DFT results

formula  system  theory  shortest Pt–Mo interatomic distance involving the solute [Å]  Bader charge on the Pt solute atom [e]  V_Voronoi of the Pt solute [Å^3]
Pt at the Σ5 (310)[001] symmetric tilt grain boundary in bcc Mo  most stable site, one solute atom per 0.78 nm²  r2SCAN  2.56  -1.33  16.7